crystal & symmetry & case & theory & remark & result \\
\hline
TiNb3S6 & P6322 & neutral S vacancy, S-rich & DFT-r2SCAN & - & formation energy 3.99 eV \\
hexagonal Mo$_{3}$BaTe$_{3}$ & P6$_{3}$/m, #176 & neutral vacancy on the barium sublattice (VBa), Ba-rich limit & r2SCAN+rVV10 & - & unrelaxed formation energy 2.58 eV; change of net moment 0.0 μB \\
NiAs-type cobalt(II) selenide & P6$_{3}$/mmc, #194 & (0001) surface, terminated by half a plane of Se, with Co beneath & DFT-r2SCAN & - & moment within spheres of topmost atoms (Co) 1.69 μB \\
Hg(OH)F & P212121 & (100) surface, ending in half a plane of Hg over H & DFT-r2SCAN & - & tensile surface stress averaged over directions 0.1 N/m \\
orthorhombic CoSe2 & Pnnm & dilute Al solute & DFT-r2SCAN & it replaces Co; with a chemical potential of -1.01 eV for the replaced atom & heat of solution from its element -1.54 eV \\
monoclinic RhSi$_{3}$P$_{3}$ & P2$_{1}$, #4 & (100) surface, Si$_{2}$P-terminated, with P beneath, from the bulk band edges & DFT-HSE06 & - & electron affinity 4.07 eV \\
rhombohedral Ni$_{9}$Y$_{2}$La & R$\bar{3}$m, #166 & (10$\bar{1}$1) surface, terminated by half a plane of La, with Ni beneath & DFT-r2SCAN & - & tensile surface stress averaged over directions 2.7 N/m \\
indium(III) arsenide (InAs) & - & antimony replacing arsenic (SbAs), Δμ at the growth limit of lowest defect ΔH$_{f}$ & r2SCAN+rVV10 with HSE06 band edges & - & formation energy with Fermi level in mid gap 0.18 eV \\
rhombohedral tristrontium tungstate (Sr$_{3}$WO$_{6}$) & R$\bar{3}$, #148 & niobium replacing tungsten (NbW), 3b (0, 0, 0.5) & r2SCAN with HSE06 band edges & - & emission width at 300 K (electron capture at charge 0) 0.69 eV \\
hexagonal lithium phosphide & P6$_{3}$/mmc, #194 & silicon replacing phosphorus (SiP), Δμ at the growth limit of lowest defect ΔH$_{f}$ & r2SCAN with HSE06 band edges & - & formation energy with Fermi level at valence band top (charge +1) 0.68 eV; formation energy with Fermi level at valence band top (charge 0) 0.93 eV; formation energy with Fermi level at valence band top (charge -1) 1.75 eV \\
tetragonal GaPt$_{2}$Ti$_{2}$Sb & I$\bar{4}$2d, #122 & (101) surface, TiSb-terminated, with Pt and TiGa beneath, from the bulk band edges & DFT-r2SCAN & - & electron affinity 3.63 eV \\
BiSnSbO6 & P-31c & - & r2SCAN with HSE06 band edges & - & p type limit above valence band 1.58 eV; n type limit below conduction band 0.74 eV \\
triclinic Pb$_{2}$B$_{2}$O$_{5}$ & P1, #1 & thallium replacing lead (TlPb), 1a site at (0.57, 0.95, 0.86) & r2SCAN with HSE06 band edges & - & zero phonon line (electron capture at charge 0) 2.79 eV; relaxation energy (electron capture at charge 0) 0.90 eV; mean phonon energy (electron capture at charge 0) 56 meV; classical barrier to nonradiative capture (electron capture at charge 0) 0.99 eV; emission peak if radiative (electron capture at charge 0) 1.89 eV; emission width at 300 K (electron capture at charge 0) 0.59 eV \\
altaite (lead(II) telluride) & - & interstitial lead (Pb$_{i}$), Δμ at the growth limit of lowest defect ΔH$_{f}$ & r2SCAN+rVV10 with HSE06 band edges & further charges may be stable & formation energy with Fermi level in mid gap 1.70 eV \\
orthorhombic ordered Hg$_{0.5}$Zn$_{0.5}$Te & Pmc2$_{1}$, #26 & (110) surface, HgZnTe$_{2}$-terminated, with HgZnTe$_{2}$ beneath & r2SCAN+rVV10 & - & tensile surface stress averaged over directions 0.2 N/m \\
TiVMn2 & P4/mmm & dilute Au solute & DFT-r2SCAN & it replaces Ti; with a chemical potential of -0.21 eV for the replaced atom & heat of solution from its element -0.46 eV \\